First-principles data

At the PBEsol level, lanthanum replacing barium in orthorhombic barium yttrium oxide (BaY2O4) (space group No. 63) (substitution level 1/4) shows a substitution energy of -0.31 eV. According to r2SCAN, orthorhombic Cs4HF2Br (space group No. 47) has a CBM effective mass of 0.60 m_0. According to HSE06, palladium replacing platinum in trigonal Cu9NiPt2 (space group No. 164) (substitution level 1/6) has a density of electronic states g(E) within roughly 0.4 eV on either side of the Fermi level of 0.286 states/eV per atom. At the PET-OMat-S+D3(BJ) (machine-learned potential) level, Cu substituting for Zn in Mg2SnZnO4 (space group Pmm2) (1 in 4) shows a substitution energy of 1.94 eV. According to PBEsol, triclinic GaIn4Zn4Ge3 (space group No. 1) has a density of electronic states g(E) within roughly 0.4 eV on either side of the Fermi level of 0.353 states/eV per atom and a mixing energy relative to ZnInGa and ZnInGe in the C2/m structure of -2.398 meV atom⁻¹. At the HSE12s level, a (110)-oriented film of Al4Ni3Ru2Ti (ca. 8 Å thick, outermost aluminum exchanged for silver) shows a calculated Eg of 0.00 eV. At the v2-sregTM level, orthorhombic Al2RhLa (001) (space group No. 63) (thickness t = 10.9 Å) shows a WF of 3.95 eV. According to r2SCAN, cubic TaSb (space group No. 198) has a mean atomic volume of 19.9 Å3/atom. At the rev-vdW-DF2 level, a 2D slab of monoclinic ScSb3Se4Te2 (space group No. 8) (2 ML) (remark: doubtful) shows an EA of 5.77 eV. At the optB86b-vdW level, orthorhombic PtWCr2 (space group No. 40) (remark: doubtful: it includes the strain energy of another functional's geometry) shows a mixing energy relative to Cr3Pt and W3Pt in the Pm-3n structure of 11.16 meV atom⁻¹. According to r2SCAN, monoclinic IrTi4Zr (010) (space group No. 12) (thickness t = 9.0 Å) has a WF of 4.16 eV. At the rMS-RPBEl level, monoclinic Ti10B3C3Si4 (space group No. 10) (remark: doubtful: it includes the strain energy of another functional's geometry) shows a mixing energy relative to Ti5C3Si2 and Ti5B3Si2 in the R-3m structure of -8.005 meV atom⁻¹. At the r2SCAN level, the (11-20) surface of HfV3C4 (space group R-3m) (4.5 Å film) shows a calculated Eg of 0.00 eV. At the PET-OMAD-S (machine-learned potential) level, the (010) surface of HfTi2N2 (space group Immm) (6.1 Å film) shows a specific surface energy of 1.83 J/m^2. At the r2SCAN level, Hf substituting for Zr (6-fold site) in Sc2Zr3C4 (space group C2/m) (1 in 9) shows a substitution energy of -0.13 eV. At the r2SCAN+SOC level, a neutral indium interstitial in cubic In3RuY (space group No. 221) (30 atoms per supercell, pure elements as reference) (remark: doubtful: it includes the strain energy of another functional's geometry) shows a defect formation energy of 2.88 eV. According to r2SCAN+SOC, monoclinic NbZrLaN3 (010) (space group No. 11) (thickness t = 9.9 Å) has a WF of 3.12 eV. At the HSE06 level, Sn substituting for V in CoVO4 (space group C2/m) (1 in 6) (remark: doubtful) shows a substitution energy of 5.42 eV. According to r2SCAN+rVV10, tetragonal GaCo2Nb2Sb (110) (space group No. 122) (thickness t = 4.1 Å) has a specific surface energy of 2.39 J/m^2. At the PBEsol level, a neutral Ga vacancy (site 1 of 8) in Ga8P5As3 (space group P1) (32-atom cell, from the pure elements) shows a defect formation energy of 4.10 eV. At the HSE12 level, a 2D slab of monoclinic CoI3 (space group No. 12) (2 ML) shows an ionisation energy of 6.21 eV. According to LDA, a neutral In vacancy in Ti6PdIn (space group Pm-3) (32-atom cell) has a density of electronic states g(E) within roughly 0.4 eV on either side of the Fermi level of 1.428 states/eV per atom. According to r2SCAN, Cd6Hg2PS7 (space group Amm2) (close pair) has a shortest P–P distance of 4.111 Å. At the r2SCAN+D3(BJ) level, a neutral missing sulfur atom (site 9 of 10) in trigonal Nb2ZrHf2S10 (space group No. 156) (45 atoms/cell) shows an average nearest-neighbor outward relaxation at the defect site of 0.391 Å and a largest host-atom relaxation distance of 0.423 Å.